DFT results

## tetragonal LiCa2C3H in P4/mbm
DFT (r2SCAN) results
net magnetic moment: 0.00 μB per atom

## Cu2ZnSiTe4 in I-4
hybrid DFT (HSE06) results
net magnetic moment: 0.00 μB per atom

## tetragonal CuAlSi2As4 in I-42m
hybrid DFT (HSE06) results
computed least direct gap: 0.89 eV
density: 4.38 g/cm³

## tetragonal intermetallic MgCuGa5 in P4/mmm
DFT (r2SCAN) results
density: 6.09 g/cm³
energy above competing phases: 86 meV/atom
cohesive energy: 2.85 eV/atom
states at Fermi level: 0.33 per eV per atom